Simulation summary

With HSE06 + SOC, we obtain for holes in BaAg2GeSeS3 in Cm a thermopower at 600 K for a doping level of 1e+18 cm⁻³ of 500 μV K⁻¹, a thermopower at 600 K for a doping level of 1e+19 cm⁻³ of 304 μV K⁻¹, a thermopower at 600 K for a doping level of 1e+20 cm⁻³ of 131 μV K⁻¹ and a thermopower at 600 K for a doping level of 1e+21 cm⁻³ of 59 μV K⁻¹.
Calculations on holes in SrAg2O2 in I41/amd with HSE06 + SOC yield a thermopower at 600 K for a doping level of 1e+18 cm⁻³ of 712 μV K⁻¹, a thermopower at 600 K for a doping level of 1e+19 cm⁻³ of 514 μV K⁻¹, a thermopower at 600 K for a doping level of 1e+20 cm⁻³ of 319 μV K⁻¹ and a thermopower at 600 K for a doping level of 1e+21 cm⁻³ of 145 μV K⁻¹.
With r2SCAN + SOC, we obtain for n-type conduction in ScIr3B4 in P63/m (remark: The undoped crystal's own electrons and holes change the coefficient by 10 μV/K or more up to 10²¹ per cm³ at 300 K, up to 10²¹ at 600 K and up to 10²¹ at 900 K, and the second set's often at heavier doping and lower temperature too. Those values, of which some even have their sign reversed, hang on the overlap, and on giving electrons and holes the same relaxation time. r2SCAN can close a real gap. HSE06 gives these bands no gap) a thermopower at 600 K for a doping level of 1e+18 cm⁻³ of 26 μV K⁻¹, a thermopower at 600 K for a doping level of 1e+19 cm⁻³ of 26 μV K⁻¹, a thermopower at 600 K for a doping level of 1e+20 cm⁻³ of 24 μV K⁻¹ and a thermopower at 600 K for a doping level of 1e+21 cm⁻³ of -12 μV K⁻¹.
Calculations on n-type conduction in Hf3O3N2 in Cm with r2SCAN + SOC yield a thermopower at 600 K for a doping level of 1e+18 cm⁻³ of -660 μV K⁻¹, a thermopower at 600 K for a doping level of 1e+19 cm⁻³ of -461 μV K⁻¹, a thermopower at 600 K for a doping level of 1e+20 cm⁻³ of -264 μV K⁻¹ and a thermopower at 600 K for a doping level of 1e+21 cm⁻³ of -83 μV K⁻¹.
Calculations on n-type conduction in Rb4Mg3H10 in Cmce with HSE06 + SOC yield a thermopower at 600 K for a doping level of 1e+18 cm⁻³ of -595 μV K⁻¹, a thermopower at 600 K for a doping level of 1e+19 cm⁻³ of -398 μV K⁻¹, a thermopower at 600 K for a doping level of 1e+20 cm⁻³ of -217 μV K⁻¹ and a thermopower at 600 K for a doping level of 1e+21 cm⁻³ of -70 μV K⁻¹.
Calculations on n-type conduction in Sr2ZnHfS5 in Cmc21 with HSE06 + SOC yield a thermopower at 600 K for a doping level of 1e+18 cm⁻³ of -562 μV K⁻¹, a thermopower at 600 K for a doping level of 1e+19 cm⁻³ of -364 μV K⁻¹, a thermopower at 600 K for a doping level of 1e+20 cm⁻³ of -175 μV K⁻¹ and a thermopower at 600 K for a doping level of 1e+21 cm⁻³ of -35 μV K⁻¹.
Calculations on holes in KLiO in Cmce with r2SCAN + SOC yield a thermopower at 600 K for a doping level of 1e+18 cm⁻³ of 863 μV K⁻¹, a thermopower at 600 K for a doping level of 1e+19 cm⁻³ of 664 μV K⁻¹, a thermopower at 600 K for a doping level of 1e+20 cm⁻³ of 466 μV K⁻¹ and a thermopower at 600 K for a doping level of 1e+21 cm⁻³ of 266 μV K⁻¹.
Calculations on n-type conduction in Ba2Zn3As2O2 in I4/mmm with r2SCAN + SOC (remark: The undoped crystal's own electrons and holes change the coefficient by 10 μV/K or more up to 10¹⁸ per cm³ at 600 K and up to 10¹⁹ at 900 K, and the second set's often at heavier doping and lower temperature too. Those values hang on the gap, and on giving electrons and holes the same relaxation time. r2SCAN usually makes a gap too narrow. HSE06 gives these bands a gap of 0.96 eV) yield a thermopower at 600 K for a doping level of 1e+18 cm⁻³ of -459 μV K⁻¹, a thermopower at 600 K for a doping level of 1e+19 cm⁻³ of -277 μV K⁻¹ and a thermopower at 600 K for a doping level of 1e+20 cm⁻³ of -107 μV K⁻¹.